DFT results

Crystal, Symmetry, Case, Method, Remark, Result
FrRbKNaOBr2, Imm2, -, LDA, doubtful, average high-frequency dielectric constant 3.245; directionally averaged long-wavelength refractive index 1.802
rhombohedral K2H6GeO6, R-3, -, AM05, -, average high-frequency dielectric constant 2.767; directionally averaged long-wavelength refractive index 1.663; birefringence Δn (ne − no) 0.026
BeCN2, I-42d, -, PBEsol, -, average high-frequency dielectric constant 3.761; directionally averaged long-wavelength refractive index 1.939; birefringence Δn (ne − no) 0.527
orthorhombic Al2Ga2P3As, Fmm2, -, r2SCAN, -, average high-frequency dielectric constant 8.653; directionally averaged long-wavelength refractive index 2.942
Rb2PdSe2, Immm, -, PBEsol, -, average high-frequency dielectric constant 6.453; directionally averaged long-wavelength refractive index 2.540
Sr4As2O, I4mm, -, LDA, doubtful, average high-frequency dielectric constant 8.866; directionally averaged long-wavelength refractive index 2.978
trigonal CdMgSSe, P3m1, (0001) in-plane biaxial strain of +1%, PBEsol, doubtful, average high-frequency dielectric constant 5.503; directionally averaged long-wavelength refractive index 2.346
monoclinic GaLu3SiGe3O14, C2/m, -, r2SCAN, -, average high-frequency dielectric constant 4.066; directionally averaged long-wavelength refractive index 2.016
tetragonal AcSBr, P4/nmm, -, r2SCAN+D3(BJ), -, average high-frequency dielectric constant 4.418; directionally averaged long-wavelength refractive index 2.102; birefringence Δn (ne − no) -0.087
triclinic SiGe3O8, P1, -, PBEsol, -, average high-frequency dielectric constant 2.646; directionally averaged long-wavelength refractive index 1.627
trigonal WSnBaO6, P312, -, LDA, -, average high-frequency dielectric constant 4.097; directionally averaged long-wavelength refractive index 2.024; birefringence Δn (ne − no) -0.271; minimum optical phonon frequency ω_min at the Γ point (imaginary modes negative) 71.11 1/cm
Cs2LaBiS4, P2/m, on the lattice of Cs2LaBiSe4, r2SCAN+D4, -, average high-frequency dielectric constant 5.310; directionally averaged long-wavelength refractive index 2.304